Computed values

Formula, Case, Method, Remark, "Length of the O atom's shortest bond, to W [Å]", Bader charge of the O atom [e]
interstitial O in an W(110)-electroded amorphous HfO2 stack with an areal O excess of 6.2 nm⁻², "3.4 Å inside the electrode from interface 1, 8.8×10¹³ per cm²", r2SCAN, one site in one model, 1.98, -1.34